crystal & space group & case & theory & dNN(Rh–Te) at q = +1 [Å] & Rh off-site displacement, q = +1 [Å] & dNN(Rh–Te) at q = 0 [Å] & Rh off-site displacement, q = 0 [Å] & dNN(Rh–Te) at q = -1 [Å] & Rh off-site displacement, q = -1 [Å] \\
\hline
2H-molybdenum ditelluride & P6_3/mmc & substitutional Rh impurity at the Mo site & hybrid DFT (HSE06) & 2.58 & 0.33 & 2.59 & 0.33 & 2.61 & 0.31 \\